Calculated properties

- Ge7Si3 (Cm), neutral Si vacancy (site 1 of 2), 30-atom cell: GGA-PBEsol average outward movement of the atoms coordinating the defect site -0.395 angstrom, largest displacement magnitude among host-lattice atoms 0.767 angstrom
- monoclinic SnSi3Ge4 (Cm), neutral silicon-on-germanium antisite defect (site 2 of 4), 32-atom cell: GGA-PBE average outward movement of the atoms coordinating the defect site -0.039 angstrom, largest displacement magnitude among host-lattice atoms 0.048 angstrom
- monoclinic Lu2TaNbO8 (P2), neutral tantalum-on-lutetium antisite defect (site 1 of 2), 24-atom cell: GGA-PBE average outward movement of the atoms coordinating the defect site -0.071 angstrom, largest displacement magnitude among host-lattice atoms 0.364 angstrom
- trigonal TiTaNb2N4 (P3m1), neutral nitrogen vacancy (next to 3 Nb and 3 Ta), 32-atom cell: r²SCAN average outward movement of the atoms coordinating the defect site 0.018 angstrom, largest displacement magnitude among host-lattice atoms 0.020 angstrom
- Cu3Al (Pmmn), neutral Cu-on-Al antisite, 32-atom cell: r²SCAN average outward movement of the atoms coordinating the defect site -0.011 angstrom, largest displacement magnitude among host-lattice atoms 0.015 angstrom
- trigonal HfZrSe2Te2 (P3m1), neutral zirconium vacancy, 24-atom cell: r2SCAN+D3(BJ) (remark: doubtful: the cell, or its vacuum, may be too small for this result) average outward movement of the atoms coordinating the defect site 0.121 angstrom, largest displacement magnitude among host-lattice atoms 0.476 angstrom
- monoclinic HfSnO4 (Cm), neutral hafnium-on-tin antisite defect (site 2 of 2), 36-atom cell: GGA-PBEsol average outward movement of the atoms coordinating the defect site 0.006 angstrom, largest displacement magnitude among host-lattice atoms 0.066 angstrom
- monoclinic CaGa4O7 (C2/c), neutral oxygen vacancy (site 4 of 4), 24-atom cell: GGA-PBE average outward movement of the atoms coordinating the defect site -0.173 angstrom, largest displacement magnitude among host-lattice atoms 0.225 angstrom